crystal & case & theory & remark & d(H_ads–Hf_surf), shortest [Å] \\
\hline
amorphous HfO2 with 6.7×10¹⁴ OH/cm² & Si2H6 adsorbed, 1.19 nm² of surface per supercell & r2SCAN+rVV10 & one patch of a glass that a learned potential made & 2.54 \\